Simulation summary

HSE06 hybrid DFT run on monoclinic HfO2 [P21/c], Sr–F complex (SrHf–FO), charge 0, spin 1/2, on the O site with 3 Hf at a mean 2.08 Å, about C1 symmetry, nucleus: Hf with 7 O at 2.04 to 2.23 Å, 3.08 Å from the atom with the most spin (remark: this charge is never the stable one; the isotropic part lacks core polarization) finished: isotropic ¹⁷⁷Hf hyperfine coupling a = -6.84 MHz, axial ¹⁷⁷Hf hyperfine coupling b (A∥ = a + 2b) = -0.31 MHz
HISS + transition-state theory with r²SCAN prefactors run on H_i in a-In-Mg-O (In:Mg = 5:1), averaged over sites (remark: a learned potential made the glass; not checked against measurements; leaves out hops that are too fast for the theory, which lowers the mean) finished: log10 of the lowest-barrier hop's rate per second (charge +1, the proton moves to another O, at 400 °C) = 8.4
r2SCAN meta-GGA run on TiRuP [P-62m] (remark: not checked against measurements; the lattice has imaginary phonons at 295 K in one or more functionals) finished: share of the projected density of states at the Fermi level (P p orbitals) = 7 %, share of the projected density of states at the Fermi level (P d orbitals) = 1 %
TASK on r²SCAN geometries run on fluorine-doped anatase TiO2 (I41/amd), 0.781% O-site substitution, 4.6×10²⁰ cm⁻³, periodic charge-neutral doping, pristine r2SCAN lattice constants, SOC not included (remark: not checked against measurements) finished: Fermi level above the conduction band edge (undoped host with as many electrons in jellium) = 0.201 eV
r²SCAN+rVV10 run on zinc blende GaN co-doped with 37.5% Zn and 12.5% W on the cation sites, fully relaxed, single Ga24Zn18W6N48 SQS finished: mean Bader charge of Ga = 1.65 e, mean Bader charge of Zn = 1.11 e, mean Bader charge of W = 2.44 e, mean Bader charge of N = -1.55 e
rev-vdW-DF2 run on amorphous SiO2 with 4.1 OH per nm², band of the bend of OH bonded to Si (mixed with the motion of the slab's own bonds; Si-O stretch of OH bonded to Si; one mode per cell) at the reacting site before the step O-H* + SiMe3(OEt) → O-SiMe3* + EtOH, 1.5 nm² cell (remark: such values missed their lab check in r2SCAN+rVV10; one small patch, and a learned potential made the glass; less sure, as it couples to atoms that were held) finished: harmonic wavenumber = 850 cm-1
rev-vdW-DF2 run on substitutional Ta on a top-layer N site of the TiN(100) surface, Ta does not stay on-site when relaxed (remark: this method missed its lab check on pure metals) finished: substitution energy (Ta taken from solid Ta, N returned to gaseous NH3 minus 3/2 H2) = 5.77 eV, segregation energy (from the like site 4.3 Å deep, negative if this site is favored) = -5.65 eV
rev-vdW-DF2 run on unpassivated (10-10) face of wurtzite ZnO, ordered monolayer of the phosphonic acid C10H6F17O3P (R-PO(OH)2 → RPO3H* + H*, R = 1H,1H,2H,2H-perfluorodecyl, H* on a surface anion), 1-molecule cell, 2.98 molecules/nm² finished: number of gauche bonds in the tails = 0 per cell, mean number of bonds to the surface = 2 per molecule, mean bond length from the molecule's O to the surface's Zn = 1.96 Å
r2SCAN meta-GGA run on H_i in a-In-Ge-O (In:Ge = 5:1), model 3 (155 atoms/cell) (remark: a learned potential made the glass; the activation energy is too high, to judge by measurements on In-Ga-Zn oxides) finished: long-range migration barrier from the deepest site (charge +1) = 1.18 eV
harmonic transition-state theory on rev-vdW-DF2 run on step N2H4* → NH2NH* + H* on TMM-precovered Ru(10-15) (2.2 TMM/nm²), 1.35 nm² cell, tmm: trimethylenemethane (remark: this method missed its lab check on clean surfaces' barriers; the layer has a lower arrangement that the search missed; counts from the reactant's rearranged layer; the search may have missed a lower arrangement of the layer; any barrier to entering the layer is left out) finished: log10 of the reaction probability per collision from the gas (300 °C, if the layer doesn't block it) = 0.0
rev-vdW-DF2 run on Al(acac)Cl2 adsorbate on Al-terminated NiAl(100), acac: acetylacetonate (remark: an adsorbate has partly split) finished: longest C-O bond length within the adsorbate = 1.49 Å, longest Al-Cl bond length within the adsorbate = 2.72 Å
r2SCAN meta-GGA run on W5Si3 [I4/mcm], structure type W5Si3, tensile axis ∥ [100], other σij = 0 (remark: not checked against measurements) finished: engineering tensile strain at the peak stress = 17.5 %
r²SCAN+rVV10//rev-vdW-DF2 run on Cu(P(CH3)3)Cp adsorbed on Al-terminated θ-CuAl2(001) precovered with 3.3 (Cp) per nm², slab cell with a surface area of 1.83 nm² (remark: the same calculation in rev-vdW-DF2 missed its lab check on clean surfaces; the search may have missed a lower arrangement of the layer) finished: formation energy (against Cu(P(CH3)3)Cp(g)) = -0.71 eV
HSE06 hybrid DFT run on corundum (Al2O3), F–C complex (FO–CAl), charge +1, spin 1/2, about C1 symmetry, nucleus: O with 1 C at 1.40 Å and 3 Al at 1.98 to 2.19 Å, 1.4 Å from the atom with the most spin finished: principal ¹⁷O hyperfine value (smallest in size) = -1.82 MHz, principal ¹⁷O hyperfine value (middle in size) = -4.68 MHz, principal ¹⁷O hyperfine value (largest in size) = -42.9 MHz, core-polarization part of the isotropic ¹⁷O hyperfine coupling = 7.76 MHz
RPBE on rescaled r²SCAN geometries run on VSi2 [P6222], one C atom captured by the V monovacancy, C coordinated by 4 Si and 1 V (remark: not checked against measurements) finished: binding energy of interstitial C to the vacancy (positive if they attract, without zero-point energy) = 0.82 eV, binding energy of interstitial C to the vacancy (positive if they attract, with zero-point energy from r2SCAN) = 0.82 eV
r²SCAN+rVV10 run on clean Y2O3(111) slab with the bixbyite structure, ligand transfer O* + CCl4 → O-CCl3* + Cl*, which hands Cl to a top Y atom (originally bonded to 5 O), 1.94 nm² slab cell (remark: not checked against measurements) finished: adsorption energy before reaction (negative if bound) = -1.01 eV
RPBE at r²SCAN's lattice run on monoclinic ZrO2, Cl on the O site (ClO), charge 0, at a 3-fold site of O, C1 symmetry, atom: the defect's Cl, with 3 Zr and 9 O as neighbours finished: single-atom (Einstein) wavenumber (stiffest axis, with all other atoms held) = 423 cm-1
r2SCAN meta-GGA run on Ti5Si3 [P63/mcm], structure type Mn5Si3, tensile axis ∥ [10-10], other σij = 0 finished: strain energy (at 1% tensile strain) = 1.2 meV/atom, strain energy (at 2.5% tensile strain) = 7.2 meV/atom, strain energy (at 5% tensile strain) = 27.9 meV/atom, strain energy (at 7.5% tensile strain) = 60.2 meV/atom, strain energy (at 10% tensile strain) = 102.2 meV/atom, strain energy (at 12.5% tensile strain) = 152.2 meV/atom
RPBE run on a 5-atom Rh cluster on θ-TaN(0001), with a full layer of NH in the places of the next N, lowest form found, unreacted with the surface (remark: the same calculation in r2SCAN+rVV10 missed its lab check; the intact adatom is only metastable; rests on an intact structure that is metastable against reacting with the surface; an idealized termination) finished: binding energy per atom against isolated adatoms (positive if bound) = 1.82 eV
DD-PBE0 on HSE06 geometries run on ordered Hf0.5Zr0.5O2 [Pc], vacancy–W complex (VZr–WHf), polar orthorhombic phase, Hf and Zr in alternate (001) planes, charge -3, spin 1/2, about C1 symmetry, nucleus: Zr with 7 O at 2.04 to 2.25 Å, 3.47 Å from the atom with the most spin (remark: not checked against measurements) finished: quadrupole coupling eQVzz/h of ⁹¹Zr = 17.2 MHz
r2SCAN meta-GGA run on a-InGaZnO (In:Ga:Zn = 10:1:1), In atom (bonded to 6 O; 2.89 Å from the defect) at interstitial H (charge -1; as a hydroxyl; nearest metals In at 2.6 Å, In at 2.6 Å, In at 2.8 Å, In at 2.9 Å and Zn at 2.9 Å) (remark: not checked against measurements; a learned potential made the glass; metals trap two of the electrons, and in HSE06 such forms are almost never as stable as charge +1; includes a lasting rearrangement of the glass; without the cell's charged background, about 0.2 eV higher per unit of positive charge; with the core hole its sign may differ) finished: initial-state In 1s binding-energy shift (relative to its element's mean in the defect-free film) = -0.35 eV, initial-state In 1s binding-energy shift (relative to the same atom without the defect) = -0.10 eV
binary-encounter-Bethe (BEB) theory on G0W0 levels//ωB97X-D3(BJ) run on gaseous CrO2Me2, name: dimethyldioxochromium (remark: not checked against measurements) finished: peak total electron-impact ionization cross section = 12.8 Å², electron energy at the peak of the ionization cross section = 87 eV
ωB97M-V/C-PCM//B3LYP-D4 run on aqueous cleavage of the Ga-O bond of Ga(OH)2(H2O)-OZn(OH)(H2O)2 (a cluster model of an oxide of In, Ga, Zn or Sn, such as IGZO or ITO) by water, hydrolysis pathway, in pure water, 3 extra water molecules treated explicitly (remark: this method missed its lab check; the change with temperature is unreliable; the metal has fewer neighbors than in many solids, so may react far more easily than its film; the metal may hold too few waters; ωB97M-V's barriers on metals are below measured ones; forms with a further bridge, which can be much lower, were left out) finished: log10 of the Eyring rate per bond in s⁻¹ (80 °C, in pure water) = 8.0, log10 of the Eyring rate per bond in s⁻¹ (160 °C, in pure water) = 7.8
r²SCAN ΔSCF on r²SCAN+rVV10 geometries run on β-Si3N4(0001) surface with 6.0 NH2 and 6.0 NH groups per nm², C atom (in C6H18N3Zr; bonded to 3 H and N; one of 2 alike) of the adsorbed product of the step N-Zr(NEtMe)3* + NH3 → N-Zr(NH2)(NEtMe)2* + HNEtMe (earlier: Zr(NEtMe)4 binds at N-H and loses NEtMe as HNEtMe), surface coverage 0.67 nm⁻² (remark: not checked against measurements; the product may have lower forms) finished: core-level C 1s binding-energy shift (relative to C bonded to 3 H and N in gaseous Zr(NEtMe)4, a mean over 4 such atoms) = -1.53 eV, initial-state part of the C 1s shift (relative to C bonded to 3 H and N in gaseous Zr(NEtMe)4, a mean over 4 such atoms) = -0.92 eV, final-state (screening) part of the C 1s shift (relative to C bonded to 3 H and N in gaseous Zr(NEtMe)4, a mean over 4 such atoms) = -0.61 eV
LAK on r²SCAN geometries run on amorphous ternary oxide containing gallium and zinc in a mole ratio of 1 to 1, Ga atom (bonded to 4 O; 3.85 Å from the defect) at interstitial H (charge -1; as a hydroxyl; nearest metals Zn at 2.4 Å, Zn at 2.5 Å, Ga at 2.6 Å, Zn at 2.7 Å and Ga at 2.9 Å) (remark: such values missed their lab check; a learned potential made the glass; metals trap two of the electrons) finished: quadrupole coupling C_Q of ⁷¹Ga = 14.0 MHz
PBE0-D3(BJ)/SMD//B3LYP-D4 run on F⁻-induced Si-N bond rupture with NH4⁺ present in the Si(CH3)3-NHSiH3 cluster model of SiCN in aqueous media, 1 M pre-complexed etchant, +3 explicit H2O, associative route (remark: this method missed its lab check) finished: Gibbs energy of the reactant complex relative to the separated reactants (25 °C) = 20.2 kJ/mol, Gibbs energy of the first transition state relative to the separated reactants (Si-F forms, 25 °C) = 76.4 kJ/mol, Gibbs energy of the intermediate relative to the separated reactants (adduct, 25 °C) = 52.3 kJ/mol, Gibbs energy of the product complex relative to the separated reactants (25 °C) = 7.0 kJ/mol
optB88-vdW//rev-vdW-DF2 run on H loss from SiH2I2* to give SiHI2* and H* on the Si-terminated (10-12) facet of TaSi2 already carrying 9.2 Cl adatoms per nm², slab cell with a surface area of 1.53 nm² (remark: the same calculation in rev-vdW-DF2 missed its lab check on clean surfaces' barriers; the layer has a lower arrangement that the search missed; the surface itself rearranges; counts from the reactant's rearranged layer; the top may be too high, as its layer is in a higher form than the reactant's; may include a further rebuilding of the surface; the layer is metastable; it binds differently on the clean surface; the clean surface's value is doubtful) finished: energy of the transition state less that on the clean surface, both relative to the gas = 2.50 eV
DFT (PBEsol) run on Ni3Al [Pm-3m], Cu3Au-type (L1_2), tensile loading in the [110] direction, zero transverse and shear stresses (remark: this method missed its lab check) finished: ideal tensile strength (first peak of the true stress) = 9.82 GPa, ratio of the ideal strength to the Young's modulus = 0.038
r²SCAN+rVV10 run on AlN(10-10) with 1 ML NH2 atop surface Al and 1 ML H atop surface N (one per site), band of the symmetric N-H stretch of weakly hydrogen-bonded NH2 bonded to Al (6 modes per cell) at the reacting site before the step N-H* + HfCl4 → N-HfCl3* + HCl, 0.9 nm² per periodic cell (remark: not checked against measurements) finished: infrared intensity (per cell, field normal to the surface) = 1.6 km/mol
r²SCAN with HSE06 band edges run on ordered Ga0.25Al0.75P [P-43m], interstitial Li (Li_i), chemically ordered alloy, growth conditions giving the lowest formation energy, Δμ(Li) = -0.9 eV with respect to elemental Li (remark: a lower state may be missing; not checked against measurements) finished: formation energy with Fermi level at valence band top (charge +1) = -0.79 eV, formation energy with Fermi level in mid gap = 0.37 eV
HSE06 on r²SCAN geometries run on a-InGaZnO (In:Ga:Zn = 2:3:1), In atom (bonded to 5 O; 3.27 Å from the defect) at an O vacancy holding two H (charge +2; as one H on metal and a hydroxyl; the missing O was bonded to 2 In and 1 Ga; nearest metals Ga at 1.8 Å, In at 2.1 Å, In at 2.5 Å, Ga at 2.9 Å and Zn at 3.1 Å) (remark: such values missed their lab check, which had only other elements; a learned potential made the glass) finished: quadrupole coupling C_Q of ¹¹⁵In = 299 MHz
r2SCAN meta-GGA run on MgO [Fm-3m], H–Ga complex (H_i–Ga_Mg), charge -2, C3v symmetry, local vibrational mode: the 2nd highest of 2, 2-fold degenerate finished: harmonic wavenumber = 1639 cm-1, harmonic wavenumber (78-site cell, one k-point) = 1639 cm-1, harmonic wavenumber (D in place of the defect's H) = 1179 cm-1